DFT results

compound; case; theory; remark; change in work function on coating [eV]
bare Co(0001); ordered monolayer of the thiol C4H10S (R-SH → RS* + ½ H2, R = butyl), 3.81 molecules per nm², 1 per cell; rev-vdW-DF2; "this kind of calculation missed its lab check; such changes were mostly too negative"; -1.90